First-principles data

[HSE06] silicon, Ni_Si defect, charge -2, spin 1, about C3v symmetry, nucleus: Si with 4 Si at 2.34 to 2.36 Å, 3.95 Å from the atom with the most spin, mean of 3 alike: net spin on the atom (in its Voronoi cell) = 0.002 electrons, net s spin on the atom (in its PAW sphere) = -0.001 electrons, net p spin on the atom (in its PAW sphere) = -0.003 electrons, net d spin on the atom (in its PAW sphere) = 0.002 electrons